First-principles data

amorphous InGaZnO4, Ga atom (bonded to 4 O; 2.65 Å from the defect) at interstitial H (charge -1; as a hydroxyl; nearest metals Zn at 2.5 Å, Ga at 2.7 Å, Zn at 2.7 Å, In at 2.8 Å and Zn at 2.8 Å)
functional: r2SCAN
remark: not checked against measurements; a learned potential made the glass; metals trap two of the electrons, and in HSE06 such forms are almost never as stable as charge +1; includes a lasting rearrangement of the glass; without the cell's charged background, about 0.2 eV higher per unit of positive charge; with the core hole its sign may differ
initial-state Ga 1s core-level shift (CLS) from the mean Ga binding energy in the defect-free film: 0.11 eV
ΔE_B(Ga 1s, initial state) with respect to the same site in the defect-free cell: 0.13 eV

a-InGaZnO (In:Ga:Zn = 1:3:2), Ga atom (bonded to 4 O; 3.68 Å from the defect) at interstitial H (charge -1; as H on metal; nearest metals Ga at 1.6 Å, Ga at 2.4 Å, Zn at 2.4 Å, Ga at 2.8 Å and Zn at 2.9 Å)
functional: r2SCAN
remark: not checked against measurements; a learned potential made the glass; usually not the lowest form at this charge; includes a lasting rearrangement of the glass; without the cell's charged background, about 0.2 eV higher per unit of positive charge; with the core hole its sign may differ
initial-state Ga 1s core-level shift (CLS) from the mean Ga binding energy in the defect-free film: 0.04 eV
ΔE_B(Ga 1s, initial state) with respect to the same site in the defect-free cell: -0.07 eV

low quartz (SiO2), O-site Se (Se_O), N↑ − N↓ equivalent to 2 μB at q = +2 and 1 μB at q = +1, higher-lying local minimum at q = +1
functional: HISS
remark: the spin is unsure; such values missed their lab check
emission linewidth at 0 K for electron capture by the +2 charge state: 0.58 eV
0 K emission peak width (FWHM) for capture of a VBM hole by the +1 charge state: 0.57 eV

Si, N–Ni complex (N_Si–Ni_i), lowest-energy configuration for each charge state
functional: HSE06
lowest diagonal component of the elastic dipole tensor in its principal axes, for charge state +1 and a Fermi level at the valence band edge (positive if it swells the crystal): -12.6 eV
elastic dipole tensor, middle principal component, q = +1, E_F at VBM, positive if the defect expands the lattice: -11.7 eV
largest principal elastic dipole component, q = +1, Fermi level referenced to and set at the VBM (positive sign for lattice dilation): 2.0 eV

antipolar orthorhombic (Pbca) ZrO2 with Y on 6.25% of the cation sites and compensating vacancies on 1.56% of the O sites, clamped to the polar phase's (111) plane at +1% biaxial strain, in its own lowest orientation, one quasi-random Zr30Y2O63 cell
functional: LDA
remark: not checked against measurements
energy above the polar Pca2_1 film: -7.0 meV per formula unit

the gas-phase reaction SiH2Cl2 + HF → SiHFCl2 + H2
functional: PBE0-D3(BJ)
enthalpy change of the reaction at 298 K: -120.5 kJ mol⁻¹
reaction entropy at 298 K and 1 bar: -19 J/(mol K)

Si0.5Ge0.5(100)(2×1) with one Cl per dimer atom, etch step (*Ge)2GeCl2 → the surface without it + GeCl2(g) (GeCl2 leaving; once the site has reacted with 1 Cl2), at a site where one Ge atom starts bonded to Cl at 2.14, Cl at 2.25, Ge at 2.43, Ge at 2.53 Å, 1.22 nm² cell
functional: transition-state theory on HSE06-D3(BJ)//r2SCAN+rVV10 with a ωB97M-V cluster correction
remark: r2SCAN+rVV10 missed its lab check on barriers; a lower path may exist; includes the strain of a crowded layer; one random arrangement of the alloy
log10(k/s⁻¹) from the start of the reaction path at 25 °C: -3.8
log10(k/s⁻¹) from the start of the reaction path at 250 °C: 3.7
log10(k/s⁻¹) from the start of the reaction path at 600 °C: 7.8

the second transition state in the aqueous cleavage of the Si-N bond of Si(OH)-NH at a corner of the cage Si4(NH)6, whose other corners bear H (a cluster model of silicon nitride) by HF, 3 further explicit waters, etchant at 1 mol/L, associative path; at this point: Si-N breaks
functional: ωB97M-V/SMD//B3LYP-D4
Wiberg index of the scissile Si–N bond to the leaving group: 0.18
IAO charge on the central Si atom: 1.85 e
IAO atomic charge on the departing N atom: -0.99 e

production of NCO⁻ plus SiF3 by dissociative attachment of a free electron to vapor-phase SiF3(NCO)
functional: r2SCAN-D4//ωB97X-D3(BJ)
remark: not checked against measurements
thermochemical onset at 0 K: 1.92 eV

Si dangling bond back-bonded to three O atoms near the interface of SiO2 on Si0.75Ge0.25(001) strained to Si, 3.6 Å into the amorphous SiO2 from interface 2, total charge 0, reaction: Si-F + H2O → Si-OH + HF
functional: RPBE + transition-state theory with a kT/h prefactor
remark: one path at one site in one model; the products have a lower arrangement; not checked against measurements
base-10 logarithm of the reverse rate constant (s⁻¹) including zero-point energy at 125 °C: 8.0
base-10 logarithm of the reverse rate constant (s⁻¹) including zero-point energy at 400 °C: 10.2

amorphous MgSiO3, reaction Si-O + HF → Si-F + H-O of one molecule with one Si-O bond, at one 1.65 Å bond picked for a low transition state, with the attacked Si bonded to 4 O, and the leaving O to 1 Si and 2 Mg at angles of 93° and 113° to the bond, in the product
functional: r2SCAN+rVV10
remark: a learned potential made the glass; other bonds change too; the molecule splits at another bond first
Bader atomic charge Q of the attacked silicon centre: 3.23 e
partial charge (Bader) on the leaving O: -1.47 e
QTAIM charge of the molecule's F atom: -0.90 e
net Bader charge on the transferring H: 0.62 e

wurtzite Al0.75Sc0.25N with 8.33% La on the cation sublattice, (0001) film, biaxial strain ε = +3%, one Al32Sc12La4N48 quasirandom cell, no domain walls
functional: r2SCAN
remark: the same calculation in r2SCAN+rVV10 missed its lab check
d33,f along the film normal: 16.92 pm/V

stepped Rh(211) with one Rh atom at a depth of 0.7 Å replaced by S, S moves off-site on relaxation
functional: BEEF-vdW on rescaled rev-vdW-DF2 geometries
remark: the same calculation in rev-vdW-DF2 missed its lab check on pure metals; metastable, as a structure with a displaced host atom lies over 1 eV lower
E_sub (S from H2S(g) − H2(g), Rh to Rh(s)): -0.74 eV

vacancy-compensated Al-doped Pca2₁ Hf0.5Zr0.5O2, Al on 6.25% of cation sites and vacancies on 1.56% of O sites, Hf15Zr15Al2O63 SQS (one configuration), (111) film, in-plane strain -1% biaxial, single domain, long axis labelled 1, polarization axis labelled 3 with its sense taken from the fluorite parent
functional: PBEsol
remark: not checked against measurements
d33,f along the film normal: -6.61 pm/V

gas-phase reaction AsCl2I → AsCl2 + I
functional: ωB97M-V//PBE0-D3(BJ)
bond dissociation enthalpy, ΔH_298: 171.7 kJ mol⁻¹
ΔG (298 K, 1 bar): 134 kJ mol⁻¹
ΔG (500 K, 1 bar): 108 kJ mol⁻¹
ΔG (700 K, 1 bar): 83 kJ mol⁻¹

a-InGaZnO (In:Ga:Zn = 2:1:3), O atom (neighbours In at 2.00 Å (which has 6 O), In at 2.10 Å (6 O), In at 2.10 Å (5 O); 3.4 Å from the defect) at an O vacancy (charge 0; the missing O was bonded to 2 In and 2 Zn; nearest metals Zn at 1.6 Å, In at 1.7 Å, In at 2.4 Å, Zn at 2.4 Å and Zn at 3.7 Å)
functional: r2SCAN
remark: such values missed their lab check; a learned potential made the glass
electric quadrupole coupling constant C_Q of the O-17 nucleus: 5.03 MHz
η_Q: 0.35